Simulation summary

At the PBE+U level, Na4Cu2CrO6 (Cm) shows a lattice constant a of 11.45 Å, a lattice constant b of 8.487 Å, a lattice constant c of 8.379 Å and a β of the conventional cell of 108.7 °.

At the DFT (PBE) level, NaCuF2 (P4/mmm) (remark: doubtful) shows a density of states within about 0.2 eV of the Fermi level of 0.226 states/eV per atom.

At the PET-OMAD-S (machine-learned potential) level, Zr3Si3N8 (R3) (-2.4% biaxial strain in the (0001) plane) shows an energy relative to the unstrained cell of 12.14 meV/atom and a mean in-plane stress, positive in tension of -8.038 GPa.

According to PBE+SOC, a free-standing 2D crystal of ZrS2 (on the lattice of ZrSe2) has an electron affinity of 5.2 eV.

According to PET-MAD-S 1.6 (machine-learned potential), TiTaAl6 (P4/mmm) has a volume of 16 Å³/atom.

According to SevenNet-0 (machine-learned potential), MgHfO3 (C2/m) has a volume of 13 Å³/atom.

At the optB88-vdW level, HfAlC2 (R-3m) shows a density of states within about 0.2 eV of the Fermi level of 0.544 states/eV per atom and a mean Fermi velocity of 4.515 10⁵ m/s.

At the DFT (PBEsol) level, RuNiGa2 (P4/mmm) (+4.5% shear strain between [100] and [001]) shows a density of states at the Fermi level of 0.338 states/eV per atom and a mean Fermi velocity of 5.512 10⁵ m/s.

At the SevenNet-l3i5 (machine-learned potential) level, Ag2Se (I4/mmm) shows a lowest optical phonon at the zone centre (negative if imaginary) of 59.14 cm⁻¹.

According to DFT (PBE), HfNbC2 (P4/mmm) (+3% biaxial strain in the (001) plane) has a density of states within about 0.2 eV of the Fermi level of 0.301 states/eV per atom, a mean Fermi velocity of 7.076 10⁵ m/s, an energy relative to the unstrained cell of 39.43 meV/atom and a mean in-plane stress, positive in tension of 16.46 GPa.

According to DFT (PBE), PdNi3Ag2Sn2 (Pm) has a density of states within about 0.2 eV of the Fermi level of 0.594 states/eV per atom.

At the DFT-LDA level, TaMo3N4 (P2/m) (+2.25% uniaxial strain along [001], other dimensions held) shows a computed band gap of 0.0 eV.

According to DFT (PBE), RuO2 (P42/mnm) has a lowest optical phonon at the zone centre (negative if imaginary) of 181.7 cm⁻¹.

According to r2SCAN meta-GGA, W2Si3C5 (I-4m2) has an energy of formation of 0.1 eV/atom.

According to DFT-LDA, Au5Pb2O6 (P-31m) has a volume of 15 Å³/atom.

According to r2SCAN meta-GGA, YSc4GaN6 (Cm) (+1% biaxial strain in the (100) plane) has a longest distance from N to its first shell of neighbours of 2.615 Å and a strain normal to the (100) plane of -0.429 %.

At the DFT (PBE) level, WSi (P-6m2) shows a volume of 15 Å³/atom.

According to BLYP, NiPtGeSi (Pm) (remark: doubtful: it includes the strain energy of another functional's geometry) has an energy of formation of -0.3 eV/atom.

According to PET-MAD-S 1.6+D3(BJ) (machine-learned potential), SnTiS4 (P3m1) has a lowest optical phonon at the zone centre (negative if imaginary) of 28.97 cm⁻¹.

At the DFT-LDA level, barium monoferrite (BaFe2S4) (I4/m) (-1% uniaxial strain along [100]) shows a net moment of 0.0 μB/atom.

At the HSE06@PBE level, Li2TaNbO6 (R3) shows a computed band gap of 6.0 eV.

According to DFT (PBE), Mg3Hg3Se5S (Cm) (+1% biaxial strain in the (001) plane) has a computed smallest direct gap of 0.280 eV.

According to CHGNet 0.3.0 (machine-learned potential), Ta5O12 (C2) (remark: doubtful: it relaxed to a cell whose proportions differ from the given one's by over 8%) has a volume of 16 Å³/atom.

According to DFT-LDA, a sheet of AuAlSe2 (+3% biaxial strain in its plane) (remark: without LO-TO splitting) has a top optical phonon of 385 cm-1.

At the HSE06@PBE level, InGa2AlP4 (Pm) (+2% uniaxial strain along [001]) shows a computed smallest direct gap of 1.893 eV.

According to HSE06 hybrid DFT, YScAl2N4 (Pmm2) (-1.5% uniaxial strain along [100]) has a computed band gap of 1.8 eV.

According to DFT (PBEsol), ZnTlGaO4 (R3m) (remark: doubtful: the gap is so narrow that the bands may be inverted) has a hole mass (harmonic mean over directions) of 0.428 m_e.

According to DFT (PBEsol), Pb3SnSeTe3 (P4/mmm) (-1% uniaxial strain along [110]) has a lattice constant a of 4.437 Å, a lattice constant c of 12.63 Å, a density of 8.025 g/cm³, a mean distance to the nearest neighbour of 3.092 Å, a shortest distance from Te to its first shell of neighbours of 3.115 Å and a longest distance from Te to its first shell of neighbours of 3.268 Å.

According to DFT-LDA, CuHgO2 (P3m1) has an energy of formation of -0.4 eV/atom.

According to DFT (PBEsol), alpha-WO3 (P4/nmm) (-1.5% biaxial strain in the (001) plane) has a strain normal to the (001) plane of 1.435 %.

According to rev-vdW-DF2, WSeTe (P3m1) has a lattice constant a of 3.418 Å, a lattice constant c of 27.37 Å, a density of 9.365 g/cm³, a mean distance to the nearest neighbour of 2.625 Å, a shortest distance from W to its first shell of neighbours of 2.554 Å and a longest distance from W to its first shell of neighbours of 2.724 Å.

At the LDA (VWN) level, ordered Sn0.5Ge0.5Se2 (P-3m1) (+2.4% uniaxial strain along [0001]) shows a computed band gap of 0.0 eV.